{"formula": "Al4Sb3As", "sg": "P-43m", "case": "interstitial Cr, an ordered alloy", "xc": "r2SCAN+rVV10 with HSE06 band edges", "remark": "a lower state may be missing; a charge may not be stable", "ZPL position for electron capture by a center of charge +2 [eV]": 1.19, "Franck–Condon shift for electron capture at charge +2 [eV]": 0.12, "average phonon energy ⟨ħω⟩ for electron trapping at a defect of charge +2 [meV]": 26, "lower-bound estimate of the Huang–Rhys parameter S for electron trapping in charge state +2": 4.5, "classical barrier for electron capture by multiphonon emission at a center of charge +2 [eV]": 2.43, "PL FWHM (300 K, electron capture, initial charge +2) [eV]": 0.19}
{"formula": "MgZnO2", "sg": "Pmc21", "case": "Be on Zn's site, an ordered alloy", "xc": "DD-RSH-CAM", "ZPL position for electron capture by a center of charge +1 [eV]": 3.91, "Franck–Condon shift for electron capture at charge +1 [eV]": 1.58, "average phonon energy ⟨ħω⟩ for electron trapping at a defect of charge +1 [meV]": 49, "lower-bound estimate of the Huang–Rhys parameter S for electron trapping in charge state +1": 32.2, "classical barrier for electron capture by multiphonon emission at a center of charge +1 [eV]": 0.87, "luminescence peak if a centre of charge +1 captures an electron radiatively [eV]": 2.34}
{"formula": "InAlP2", "sg": "P-4m2", "case": "Fe on In's site", "xc": "DFT-HSE06", "remark": "this method missed its lab check on levels", "ZPL position for electron capture by a center of charge 0 [eV]": 1.53, "Franck–Condon shift for electron capture at charge 0 [eV]": 0.16, "average phonon energy ⟨ħω⟩ for electron trapping at a defect of charge 0 [meV]": 41, "lower-bound estimate of the Huang–Rhys parameter S for electron trapping in charge state 0": 3.7, "classical barrier for electron capture by multiphonon emission at a center of charge 0 [eV]": 3.04, "luminescence peak if a centre of charge 0 captures an electron radiatively [eV]": 1.37}
{"formula": "Al₂SbAs", "sg": "P4̄m2, tetragonal", "case": "Co_{Al}, ordered alloy", "xc": "r2SCAN+rVV10 with HSE06 band edges", "remark": "this method missed its lab check on levels", "ZPL position for electron capture by a center of charge 0 [eV]": 0.78, "Franck–Condon shift for electron capture at charge 0 [eV]": 0.18, "average phonon energy ⟨ħω⟩ for electron trapping at a defect of charge 0 [meV]": 33, "lower-bound estimate of the Huang–Rhys parameter S for electron trapping in charge state 0": 5.3, "classical barrier for electron capture by multiphonon emission at a center of charge 0 [eV]": 0.52, "PL FWHM (300 K, electron capture, initial charge 0) [eV]": 0.24}
{"formula": "WO₃", "sg": "P2₁/c, monoclinic", "case": "Ce_{W}", "xc": "r2SCAN with HSE06 band edges", "remark": "not checked against measurements", "no-phonon line energy for hole trapping by the defect in charge state -1 [eV]": 1.79}
{"formula": "Si2CN4", "sg": "Aea2", "case": "interstitial Ru", "xc": "DFT-HSE06", "remark": "a lower state may be missing; this method missed its lab check on levels", "ZPL position for electron capture by a center of charge +1 [eV]": 3.25, "Franck–Condon shift for electron capture at charge +1 [eV]": 1.72, "average phonon energy ⟨ħω⟩ for electron trapping at a defect of charge +1 [meV]": 58, "lower-bound estimate of the Huang–Rhys parameter S for electron trapping in charge state +1": 29.4, "classical barrier for electron capture by multiphonon emission at a center of charge +1 [eV]": 0.34, "luminescence peak if a centre of charge +1 captures an electron radiatively [eV]": 1.53}
{"formula": "MgZn₃Se₄", "sg": "P4̄3m, cubic", "case": "Rh_{Mg}, ordered alloy", "xc": "DFT-HSE06", "no-phonon line energy for hole trapping by the defect in charge state -1 [eV]": 2.07, "Franck–Condon shift for hole capture at charge -1 [eV]": 0.37, "mean phonon energy ħω for hole capture at q = -1 [meV]": 18, "lower-bound Huang-Rhys factor for capture of a hole by the defect with charge -1": 20.7, "classical nonradiative hole-trapping barrier (defect charge -1 before capture) [eV]": 1.95, "PL peak position for radiative hole capture by the -1 charge state [eV]": 1.70}
{"formula": "ferroelectric LiTaO₃", "case": "Cu_{Ta}", "xc": "DD-RSH-CAM", "remark": "this method missed its lab check on levels", "ZPL position for electron capture by a center of charge -2 [eV]": 3.95, "Franck–Condon shift for electron capture at charge -2 [eV]": 1.29, "average phonon energy ⟨ħω⟩ for electron trapping at a defect of charge -2 [meV]": 90, "lower-bound estimate of the Huang–Rhys parameter S for electron trapping in charge state -2": 14.3, "classical barrier for electron capture by multiphonon emission at a center of charge -2 [eV]": 1.36, "luminescence peak if a centre of charge -2 captures an electron radiatively [eV]": 2.66}
{"formula": "GaAlSb2", "sg": "P-4m2", "case": "W on Ga's site, an ordered alloy", "xc": "DFT-HSE06", "no-phonon line energy for hole trapping by the defect in charge state 0 [eV]": 0.63, "Franck–Condon shift for hole capture at charge 0 [eV]": 0.09, "PL peak position for radiative hole capture by the 0 charge state [eV]": 0.54, "full width at half maximum of the emission band at 300 K for hole capture at charge 0 [eV]": 0.16}
{"formula": "Pb₂ZrTiO₆", "sg": "R3m, rhombohedral", "case": "Ag_{Pb}, 3a site, CN = 9 (O), d_avg = 2.77 Å", "xc": "r2SCAN with HSE06 band edges + a polaron self-interaction correction", "remark": "a charge may not be stable; this method missed its lab check on levels", "ZPL position for electron capture by a center of charge 0 [eV]": 3.05, "Franck–Condon shift for electron capture at charge 0 [eV]": 1.12, "average phonon energy ⟨ħω⟩ for electron trapping at a defect of charge 0 [meV]": 47, "classical barrier for electron capture by multiphonon emission at a center of charge 0 [eV]": 0.83, "PL FWHM (300 K, electron capture, initial charge 0) [eV]": 0.64}
{"formula": "ZnTe", "case": "Pd_{Zn}", "xc": "r2SCAN+rVV10 with HSE06 band edges", "ZPL position for electron capture by a center of charge 0 [eV]": 1.42, "Franck–Condon shift for electron capture at charge 0 [eV]": 0.18, "average phonon energy ⟨ħω⟩ for electron trapping at a defect of charge 0 [meV]": 16, "lower-bound estimate of the Huang–Rhys parameter S for electron trapping in charge state 0": 11.6, "classical barrier for electron capture by multiphonon emission at a center of charge 0 [eV]": 2.07, "PL FWHM (300 K, electron capture, initial charge 0) [eV]": 0.23}
{"formula": "monoclinic ZrO₂", "case": "Siᵢ", "xc": "r2SCAN with HSE06 band edges", "remark": "a lower state may be missing", "no-phonon line energy for hole trapping by the defect in charge state +2 [eV]": 2.95, "Franck–Condon shift for hole capture at charge +2 [eV]": 1.28, "full width at half maximum of the emission band at 300 K for hole capture at charge +2 [eV]": 0.73}
{"formula": "2H-MoS₂", "case": "Cu_{Mo}", "xc": "DD-RSH-CAM", "remark": "this method missed its lab check on levels", "no-phonon line energy for hole trapping by the defect in charge state -2 [eV]": 1.00, "Franck–Condon shift for hole capture at charge -2 [eV]": 0.04, "PL peak position for radiative hole capture by the -2 charge state [eV]": 0.97, "full width at half maximum of the emission band at 300 K for hole capture at charge -2 [eV]": 0.10}
{"formula": "tetragonal BaTiO₃", "case": "Agᵢ", "xc": "r2SCAN with HSE06 band edges", "remark": "the perfect host is probably unstable at 0 K; a lower state may be missing", "ZPL position for electron capture by a center of charge +3 [eV]": 1.78, "Franck–Condon shift for electron capture at charge +3 [eV]": 1.13, "average phonon energy ⟨ħω⟩ for electron trapping at a defect of charge +3 [meV]": 76, "lower-bound estimate of the Huang–Rhys parameter S for electron trapping in charge state +3": 14.9, "classical barrier for electron capture by multiphonon emission at a center of charge +3 [eV]": 0.10}
{"formula": "rhombohedral LaAlO₃", "sg": "R3̄c, rhombohedral", "case": "Auᵢ", "xc": "DD-RSH-CAM", "remark": "a lower state may be missing; this method missed its lab check on levels", "ZPL position for electron capture by a center of charge +2 [eV]": 3.61, "Franck–Condon shift for electron capture at charge +2 [eV]": 1.53, "average phonon energy ⟨ħω⟩ for electron trapping at a defect of charge +2 [meV]": 75, "lower-bound estimate of the Huang–Rhys parameter S for electron trapping in charge state +2": 20.6, "classical barrier for electron capture by multiphonon emission at a center of charge +2 [eV]": 0.70, "luminescence peak if a centre of charge +2 captures an electron radiatively [eV]": 2.07}
{"formula": "Ga₃AlP₄", "sg": "P4̄3m, cubic", "case": "Sn_{P}, ordered alloy", "xc": "DD-RSH-CAM", "remark": "this method missed its lab check on levels", "ZPL position for electron capture by a center of charge 0 [eV]": 1.55, "Franck–Condon shift for electron capture at charge 0 [eV]": 0.32, "average phonon energy ⟨ħω⟩ for electron trapping at a defect of charge 0 [meV]": 36, "lower-bound estimate of the Huang–Rhys parameter S for electron trapping in charge state 0": 8.9, "classical barrier for electron capture by multiphonon emission at a center of charge 0 [eV]": 1.17, "luminescence peak if a centre of charge 0 captures an electron radiatively [eV]": 1.23}